- a-InGaZnO4 at a low density of 5.24 g/cm³, O atom (bonded to 2 In, 1 Ga and 1 Zn at 1.85 to 2.37 Å), pristine, quenched model 7: r2SCAN meta-GGA (remark: such values missed their lab check; a learned potential made the glass) ¹⁷O NMR quadrupolar coupling parameter C_Q 2.85 MHz, η (EFG) 0.55
- SiOCH, modeled as methylated amorphous SiO2 with 2.8 Si-CH3 and 1.4 OH per nm², RuO4 adsorbed, in-plane cell area 1.45 nm²: transition-state theory on HSE06-D3(BJ)//r²SCAN+rVV10 (remark: not checked against measurements; a lower, reacted state exists; one patch of a glass that a learned potential made; the slab may have a lower form) Arrhenius activation energy for molecular desorption (250 °C) 0.59 eV, log10(k_des/s⁻¹) for molecular desorption at 150 °C 8.4, log10(k_des/s⁻¹) for molecular desorption at 250 °C 9.8, log10(k_des/s⁻¹) for molecular desorption at 350 °C 10.6, log10(k_des/s⁻¹) for molecular desorption at 450 °C 11.3
- one Cr atom on free-standing monolayer GaSe with one Se vacancy in the upper face: r²SCAN+rVV10 (remark: not checked against measurements; the highest hop lies on one face, not in the crossing; leaving the opening costs more) energy barrier for passing through the monolayer from its lowest-energy site 2.14 eV
- aqueous reaction with reactants H2O2 and Ge(OH)(GeH3)3 and products H2O and Ge(OH)(GeH3)2(OGeH3), non-ionized species at 1 mol·L⁻¹ in pure water, solvent not modeled explicitly: LC-ωPBE-D3(BJ)/SMD//B3LYP-D4 (remark: checked against only a few measurements) reaction free energy at 25 °C -361.5 kJ/mol
- amorphous HfO2 film surface with an areal OH density of 6.7/nm², reaction O-H* + HfCp2Cl2 → O-Hf(C5H5)2Cl* + HCl (HfCp2Cl2 = dichlorobis(cyclopentadienyl)hafnium) at a full inhibitor layer of (dimethylamino)trimethylsilane (bound by SiMe3(NMe2) + H* → SiC3H9* + C2H7N; 2.5 per nm²), less one molecule per cell,, in-plane cell area 1.19 nm²: rev-vdW-DF2//r²SCAN+rVV10 (remark: not checked against measurements; one patch of a glass that a learned potential made) ΔE_rxn (separated reactants → separated products) 0.23 eV
- hexagonal TaN (tantalum(III) nitride) (space group P-6m2), B_i migration, in its equilibrium configuration B kicks out a host N atom and occupies its site: PBEsol on rescaled r²SCAN geometries (remark: not checked against measurements; the path seems to pass a lower site, so the real barrier is higher; reaching this path from the most stable site may cost more) migration energy for three-dimensional diffusion excluding zero-point energy 3.15 eV, energy barrier to diffusion in 3D with zero-point vibrational energy from r2SCAN 3.14 eV
- gaseous LiCp, name: (cyclopentadienyl)lithium: ωB97M-V//ωB97X-D3(BJ) energy of the optimised cation relative to the vertically ionised molecule -0.36 eV
- dimerized Si(100)-(2×1) surface saturated with one H atom per dimer atom, reaction Si-H* + MoO2Cl2 → Si-MoO2Cl* + HCl (with one of its O inserted into a bond of the surface), in-plane cell area 1.18 nm²: HSE06-D3(BJ)//r²SCAN+rVV10 with a ωB97M-V cluster correction (remark: not checked against measurements; other bonds change too) ΔE_rxn (separated reactants → adsorbed products) -0.83 eV
- the gas-phase dissociative electron attachment e⁻ + WF6(PMe3) → WF6⁻ + PMe3: ωB97M-V//ωB97X-D3(BJ) (remark: not checked against measurements) thermodynamic energy threshold E_thr at 0 K -2.56 eV
- bare Mo(110) slab, reaction Ru(tmm)(CO)3 → C7H5O3Ru* + H* (by C-H scission; Ru(tmm)(CO)3 = tricarbonyl(trimethylenemethane)ruthenium) at a full inhibitor layer of butanethiol (bound by BuSH → C4H9S* + ½ H2; 5.9 per nm²), less one molecule per cell,, supercell area 1.54 nm², p_gas = 10 Pa: transition-state theory on optB88-vdW//r²SCAN+rVV10 (remark: not checked against measurements; an unconfirmed saddle; assumes that the H is carried off; with estimated vibrations) log10 of the net rate per site in s⁻¹ at 150 °C, for this reaction in the absence of competing ones -7.7, log10 of the net rate per site in s⁻¹ at 250 °C, for this reaction in the absence of competing ones -6.8, log10 of the net rate per site in s⁻¹ at 350 °C, for this reaction in the absence of competing ones -6.2
- thermal ALD of TiSi2 on Si-terminated C54-TiSi2(111) from Ti(N(CH3)2)2Cl2, then SiH2Cl2, doses: 10 Pa for 2 s then 100 Pa for 10 s, with 5 s purges: a mean-field microkinetic model on r²SCAN+rVV10//rev-vdW-DF2 (worse than guessing on published processes) (remark: this model missed its lab check; growth from the precursor alone may be false; the model has no sink for the precursor's carbon, so any that stays limits growth; some by-products' volatility is assumed; saturation is unsure, as dense layers rebuild the surface; no growth of TiSi2, with solid SiC favoured; that may be false, as this functional puts deposition too far uphill) net Si atom uptake per ALD cycle at 100 °C 0.00 atoms/nm², net Ti atom uptake per ALD cycle at 100 °C 0.00 atoms/nm², net Si atom uptake per ALD cycle at 200 °C 0.00 atoms/nm², net Ti atom uptake per ALD cycle at 200 °C 0.00 atoms/nm²
- unsupported 6-cation-layer ZrO2 (100) slab cleaved from the antipolar Pbca phase, indices referred to a 10.1 × 5.3 × 5.1 Å cell, 1 O adsorbed as peroxide per 27 Å² surface cell on each side: one-shot HSE06 on r²SCAN+rVV10 orbitals and geometries (remark: not checked against measurements; the k-mesh can miss a band edge) bulk-referenced electron affinity (average of the two surfaces) 3.00 eV
- 3C-carborundum, Be-for-Si substitution, q = -1, S = 1/2, n_def = 1 × 10²⁰ cm⁻³, no scattering by free electrons or holes: PBEsol (partly with r²SCAN force constants) + T-matrix and Boltzmann transport (remark: the same calculation in r2SCAN missed its lab check on dopants that give free carriers; the defect's scattering is probably a little low; leaves out scattering by the defect's spin or reorientation; may not be converged in the phonon mesh; from a small supercell, whose images affect the defect strongly; sensitive to a small gap between the defect's levels) lattice thermal conductivity reduction at 300 K 42 %, increase in thermal resistivity at 300 K 1.5 m K/kW
- amorphous Al2O3 with 7.2 OH per nm², Mo(CO)6 adsorbed on a full inhibitor layer of ethanol (bound by EtOH + OH* → C2H5O* + H2O; 5.4 per nm²), less one molecule per cell,, 1.11 nm² cell: transition-state theory on optB88-vdW//r²SCAN+rVV10 (remark: not checked against measurements; one patch of a glass that a learned potential made; the slab has a lower form; with estimated vibrations) Arrhenius activation energy for molecular desorption (250 °C) 0.83 eV, log10(k_des/s⁻¹) for molecular desorption at 150 °C 7.3, log10(k_des/s⁻¹) for molecular desorption at 250 °C 9.2, log10(k_des/s⁻¹) for molecular desorption at 350 °C 10.5
- orthorhombic Ru2Si (space group Pnma), Si-rich by 0.2 at.%: r²SCAN + dilute-defect thermodynamics (remark: this method missed its lab check on diffusion in compounds) apparent activation energy for a-axis diffusion by the Ru vacancy mechanism at 300 °C, vacancy formation plus migration 2.88 eV, apparent activation energy for a-axis diffusion by the Si vacancy mechanism at 300 °C, vacancy formation plus migration 5.82 eV
- hexagonal Ru (elemental ruthenium) (space group P63/mmc), randomly distributed N interstitials, 12.0 defects per 100 lattice sites, static lattice, directionally averaged: LDA + Kubo-Greenwood on PBEsol geometries (remark: not checked against measurements) electrical resistivity in the T → 0 limit 52.3 uOhm cm, residual resistivity per unit defect concentration 4.4 μΩ cm per % of sites
- 2H-tungsten(IV) selenide, Ir-for-W substitution: DD-RSH-CAM (remark: a charge may not be stable; a further charge may be stable) lowest value of q among the stable charge states -1 e
- gas-phase reaction SnCl3(OtBu) → SnCl3 + OtBu: ωB97M(2)//PBE0-D3(BJ) (remark: not checked against measurements) DH_298 (bond dissociation enthalpy) 324.0 kJ/mol
- amorphous Si3N4 surface with 4.3 NH2 nm⁻² and 4.3 NH nm⁻², reaction [C2H3O2]* + Ru(acac)3 → acac* + [C2H3O2]Ru(acac)2 (Ru(acac)3 = tris(acetylacetonato)ruthenium) at a full inhibitor layer of acetic acid (bound by AcOH + NH2* → C2H3O2* + NH3; 4.3 per nm²), in-plane cell area 1.16 nm²: HSE06-D3(BJ)//r²SCAN+rVV10 (remark: not checked against measurements; from a constrained structure, not a true saddle; its edge-sharing tetrahedra may be unusually reactive; one patch of a glass that a learned potential made; the slab has a lower form) TS energy relative to separated reactants 3.50 eV
- gas-phase dissociative ionization e⁻ + BCl3(NMe3) → BCl3 + NMe3⁺ + 2 e⁻: PBE0-D3(BJ)//ωB97X-D3(BJ) (remark: not checked against measurements) thermodynamic energy threshold E_thr at 0 K 8.85 eV
- the gas-phase dissociative ionization e⁻ + RuMeCl2 → RuMeCl⁺ + Cl + 2 e⁻: B2GP-PLYP-D3(BJ)//ωB97X-D3(BJ) (remark: not checked against measurements) thermodynamic energy threshold E_thr at 0 K 11.80 eV
- halite-structured Al0.67Sc0.33N with a cation-site Ca occupancy of 18.8% and compensating nitrogen vacancies making up 6.25% of the N sublattice, 0 GPa, Al23Sc16Ca9N45 quasirandom supercell, single configuration: r²SCAN+rVV10 effective CN of Al 4.4, mean bond distance of Al to its bonded neighbours 1.973 Å, effective CN of Sc 5.1, mean bond distance of Sc to its bonded neighbours 2.195 Å, effective CN of Ca 5.1, mean bond distance of Ca to its bonded neighbours 2.387 Å
- a single Ru adatom on W(211): r²SCAN+rVV10 (remark: this method missed its lab check on metal adatoms; the program warned about an electronic state; the slab's magnetism may be an artefact) E_ads (vs. isolated atom, negative = bound) -6.674 eV
- surface reaction Al(N(CH3)2)(C5H5)* → Al(N(CH3)2)* + C5H5* on NiAl(110) (Al/Ni termination): harmonic transition-state theory on r²SCAN+rVV10//rev-vdW-DF2 (remark: the same calculation in rev-vdW-DF2 missed its lab check on barriers; no saddle was found on the path) log10 k_fwd (s⁻¹) at 200 °C 4.8, log10 k_fwd (s⁻¹) at 300 °C 6.6, log10 k_fwd (s⁻¹) at 400 °C 7.8, log10 kb (s⁻¹ per site, unit coverages) at 300 °C 9.2
- TaH2⁻ + F dissociation channel of electron attachment to an isolated TaH2F molecule: r²SCAN-D4//ωB97X-D3(BJ) (remark: not checked against measurements; a ground state's spin is unsure) thermodynamic energy threshold E_thr at 0 K 6.11 eV